Simulation summary

- rhombohedral NaLiTaNbO6 in R3, no. 146: MACE-MPA-0 (machine-learned potential) heat of formation -2.7 eV/atom
- orthorhombic Sc2PtCdZn2 in Amm2, no. 38: PET-OMAD-S (machine-learned potential) heat of formation -0.6 eV/atom